Computed values

formula & space group & case & theory & remark & result \\
\hline
LaIr$_2$B$_2$C & I4/mmm & (100) facet, d$_{slab}$ = 9.6 Å & vdW-DF-cx & - & near-Fermi-level density of states (DOS, window half-width ≈ 0.2 eV) 0.409 states/eV per atom \\
Mg2Au3Bi & P4/mmm & (101) surface, 12.7 Å film & DFT-PBEsol & - & near-Fermi-level density of states (DOS, window half-width ≈ 0.2 eV) 0.421 states/eV per atom \\
SnGe$_2$ & I4$_1$/amd & - & PBEsol+D3 & - & near-Fermi-level density of states (DOS, window half-width ≈ 0.2 eV) 0.082 states/eV per atom \\
Nb$_3$W$_2$Mo & P4mm & (110) facet, d$_{slab}$ = 9.0 Å & BEEF-vdW & - & near-Fermi-level density of states (DOS, window half-width ≈ 0.2 eV) 0.887 states/eV per atom \\
ZrNb2Mo & P4/mmm & - & DFT-PBEsol & - & near-Fermi-level density of states (DOS, window half-width ≈ 0.2 eV) 1.184 states/eV per atom; mean Fermi speed 4.354 10⁵ m/s; G$_H$ 51.21 GPa; Young's modulus (Voigt–Reuss–Hill average) 139.0 GPa; c$_{11}$ 285.9 GPa; c$_{12}$ 113.8 GPa \\
LuLaO$_2$ & R$\bar{3}$m & (11$\bar{2}$0) facet, d$_{slab}$ = 6.7 Å & DFT-r2SCAN & - & near-Fermi-level density of states (DOS, window half-width ≈ 0.2 eV) 0.473 states/eV per atom \\
PtAu$_3$ & R$\bar{3}$m & (11$\bar{2}$0) facet, d$_{slab}$ = 7.1 Å & DFT-HSE06 & doubtful & near-Fermi-level density of states (DOS, window half-width ≈ 0.2 eV) 0.322 states/eV per atom \\
PrTiGe & P4/nmm & (100) facet, d$_{slab}$ = 4.0 Å & PBEsol+SOC & doubtful & near-Fermi-level density of states (DOS, window half-width ≈ 0.2 eV) 3.222 states/eV per atom \\